- MoP in P-6m2, free-standing 1.13 nm thick (11-20) film, 7 atomic layers, with 5.6 F atoms/nm² adsorbed in an ordered layer on the top face, 300 K, current along [0001], by projection on atomic spheres: r2SCAN (remark: magnetic here, unlike the bulk, perhaps spuriously; functionals differ widely on its moments) proportion of the total ballistic conductance G_bal on the Mo and P atoms of plane 6 from the top 9.7 %, proportion of the total ballistic conductance G_bal on the Mo and P atoms of plane 7 from the top 14.8 %
- Pd2Si in #189, self-supporting film (orientation (0001), thickness 1.25 nm), 7 atomic layers, both faces Pd/Si-terminated and cut 1.75 Å above the next Pd/Si layer, 300 K, current along [11-20], by projection on atomic spheres: r2SCAN proportion of the total ballistic conductance G_bal on the Pd and Si atoms of plane 7 from the top 15.9 %